Simulation summary

crystal, symmetry, case, functional, remark, minimum C-O distance [Å], separation of the carbon atom from the closest ideal C-neighboring oxygen lattice site [Å]
RuO₂ (ruthenium dioxide), "P4₂/mnm, tetragonal", "C at an interstitial site, most stable site, C next to 4 O", r²SCAN, "run without spin, though r2SCAN would give the crystal moments", 1.41, 1.80